Simulation summary

Rh3TlCs2F12 in R-3m, no. 166 | r²SCAN shifted to the HSE06 gap | long-wavelength refractive index 1.75 | high-frequency dielectric constant 3.08 | RI at 589 nm 1.81 | Δn(λ → ∞) 0.051 | birefringence at 589 nm 0.094 | Abbe number Vd 15
C16H16N2O4Se in C2/c, no. 15 | HSE | computed smallest direct gap 2.76 eV | computed band-gap energy (incl. SOC) 2.76 eV
AlCoCu2Sr2O7 in Ima2, no. 46 | r²SCAN+U | maximum spin moment within an atomic sphere 2.77 Bohr magnetons | average spin splitting in the highest 1 eV of occupied states 0.029 eV | mean spin-splitting energy over the first 1 eV of the unoccupied bands 0.006 eV | energy by which the best altermagnetic configuration is favored over the best non-altermagnetic one 1.6 meV per magnetic atom
TlGeICl2 in Cm | r²SCAN+rVV10 | n-type DOS effective mass 0.69 m_0 | conduction-band effective DOS at 300 K 1.4e+19 cm^-3 | gap to the next-higher conduction band 0.70 eV | valence-band hole effective mass 0.14 m_0 | mdh* 0.17 m_0 | effective valence band density of states (300 K) 1.7e+18 cm^-3